Computed values

[HISS] TiCo (Pnma), (100) surface, 7.8 Å film (remark: doubtful: it includes the strain energy of another functional's geometry): surface energy = 2.61 J/m²
[r2SCAN+SOC] Cs2AuMnBr6(100) slab (#139), 7.7 Å film: net moment = 0.40 μB per atom
[r2SCAN meta-GGA] VFe2Pt2, (001) film, about 8 Å thick ({110} on the underlying tetragonal axes), with Ni for the outermost Pt (remark: doubtful): work function = 4.46 eV
[DFT-LDA] L12 FePt3: density of states within about 0.4 eV of the Fermi level = 1.131 states/eV per atom, spin polarisation near the Fermi level = -39.05 %, largest spin moment on one atom = 3.104 μB, magnetocrystalline anisotropy (positive for an easy axis) = 0.000 meV/atom, magnetocrystalline anisotropy per volume (positive for an easy axis) = 0.000 MJ/m³, orbital moment of the most magnetic element = 0.078 μB [observed: ordered moment = 3.3 μB (Cu3Au type, for Fe, atomically ordered, neutron diffraction); FePt3 (chemically disordered, Fm-3m): magnetic anisotropy constant = 0.006 MJ/m³ (film, uniaxial Ku, disordered by ion irradiation)]
[HSE06 hybrid DFT] tricalcium dinitride(11-20) slab (#164), 11.5 Å film: ionization potential = 3.23 eV
[HSE12s] Fe (Fm-3m), Ir substituting for Fe, 1 in 27: density of states within about 0.4 eV of the Fermi level = 0.443 states/eV per atom, spin polarisation near the Fermi level = -63.67 %, largest spin moment on one atom = 3.442 μB
[r2SCAN+rVV10] SrPt2Cd4 (#136), Ir substitutional on Pt, 1 in 8: density of states within about 0.4 eV of the Fermi level = 0.360 states/eV per atom
[r2SCAN meta-GGA] HoCu2Si2 (#139): net moment = 0.79 μB per atom
[r2SCAN+D3(BJ)-ATM] La2RuAlO6 (R-3), (11-20) surface, 11.1 Å film: computed band gap = 0.36 eV
[DFT (PBEsol)] Ba4GaO (#31): volume = 38.1 Å³ per atom
[HSE06 hybrid DFT] TaNb2 (Cmmm): computed band gap = 0.00 eV
[MACE-MPA-0 (machine-learned potential)] Ti3RuPd4 (#123), neutral Ti antisite on the Ru site, 32-atom cell, from the pure elements: defect formation energy = 1.02 eV
[DFT (PBEsol)] W3GeSi5, thin film exposing the (110) face, about 9 Å thick, with Pt for the outermost Ge: computed band gap = 0.00 eV
[DFT (PBEsol)] Ta10W (C2/m): bulk modulus = 216 GPa
[vdW-DF2] hcp nickel(10-11) slab (#194), 5.6 Å film: surface energy = 1.88 J/m² [observed: Ni (Fm-3m): mean surface energy = 1.82 J/m²]
[DFT (PBEsol)] Sr2Pt2InSn3 (Cm): volume = 24.1 Å³ per atom
[r2SCAN meta-GGA] SrCa3Ge2 (Pmc21), (110) surface, 8.5 Å film: mean distance to the nearest neighbour = 3.004 Å, distance between the film's outermost nuclei = 7.485 Å, shortest distance between two atoms = 2.934 Å
[mBJ] half-Heusler TiPtGe, Cr substitutional on Ti, 12.5% Cr: net spin moment of the cell = 2 μB, largest spin moment on one atom = 2.111 μB
[DFT (PBEsol)] Ti3Zn2Ga (Cmmm), (100) surface, 7.9 Å film: work function = 4.09 eV
[MACE-MPA-0 (machine-learned potential)] SrAs2O6 (#193): energy of formation = -1.94 eV per atom
[r2SCAN meta-GGA] ZrIn3 (I4/mmm): density of states within about 0.2 eV of the Fermi level = 0.330 states/eV per atom, mean Fermi velocity = 6.860 10⁵ m/s
[r2SCAN+SOC] V5Mo2(100) slab (#12), 13.4 Å film: computed band gap = 0.00 eV
[r2SCAN meta-GGA] wolfram (#223), Zn substitutional (12-fold site), 1 in 32: lattice constant a = 5.042 Å, mean distance from the doped site to its 12 nearest neighbours = 2.803 Å, change in volume per atom = -0.652 %
[HSEsol] Zr2VCo3 (P63/mmc), (10-10) surface, 8.7 Å film: density of states within about 0.2 eV of the Fermi level = 0.655 states/eV per atom
[WC] SiN2 (Pa-3), (001) surface, 4.4 Å film: ionization potential = 5.72 eV
[r2SCAN meta-GGA] YRh2Pt (C2/m), neutral Y vacancy (20-fold site), 36-atom cell: density of states within about 0.4 eV of the Fermi level = 0.733 states/eV per atom
[DFT-LDA] InSb5Te9 (#156), Si substitutional on Sb (site 4 of 5), 6.67% Si (remark: doubtful: the moment doesn't fit the electron count, so bands are partly filled on this k-mesh): computed gap between filled and empty levels = 0.000 eV
[r2SCAN meta-GGA] TiVCSi (#25): density of states within about 0.4 eV of the Fermi level = 0.586 states/eV per atom
[DFT (PBEsol)] La2RuPt3P4 (P-4m2), Sc substituting for La, 1 in 8: substitution energy = 1.39 eV
[HSE06 hybrid DFT] arsenopyrite-type FeAsSe(010) slab, 8.7 Å film: ionization potential = 4.63 eV
[v2-sregTM] TaNb2Mo3(110) slab (#123), 4.5 Å film: computed band gap = 0.00 eV
[HSE06 hybrid DFT] NaNiO6I (P312), (11-20) surface, 9.9 Å film: mean distance to the nearest neighbour = 1.874 Å, distance between the film's outermost nuclei = 10.29 Å, shortest distance between two atoms = 1.744 Å